Task: estimate the HSE06 hybrid DFT result for an O atom (bonded to 2 Si at 1.62 to 1.63 Å with an angle of 154°; 0.8 Å into the Si from the interface) in a stack of SiO2/Si(110) stack (structure 2) (remark: one small model of the interface).
Answer: O IAO charge (ground state) -0.90 e

Q: What does HSE06 hybrid DFT give for an O atom (bonded to 1 H at 0.97 Å and 2 Hf at 2.06 to 2.17 Å; bonded to the added H; 0.5 Å into the monoclinic HfO2 from the interface) at an O vacancy with added 2 H (charge +4; 0.9 Å into the amorphous SiO2 from the interface) in a stack of monoclinic HfO2(001) film on an amorphous SiO2 substrate (remark: one small model of the interface; includes a wider rearrangement of the stack; atoms move off their sites; the passivant doesn't stay bonded at the defect; the defect has rebonded away from its first site)?
A: The O IAO charge (ground state) is -0.74 e.

Q: What does HSE06 hybrid DFT give for an O atom (bonded to 2 Hf at 1.93 to 1.94 Å with an angle of 128°; 5.1 Å into the amorphous HfO2 from the SiO2/HfO2 interface nearest the channel's upper face) in a stack of HfO2/nitrided SiO2 bilayer on a (001)-oriented silicon substrate (remark: one small model of the interface)?
A: The O IAO charge (ground state) is -0.74 e.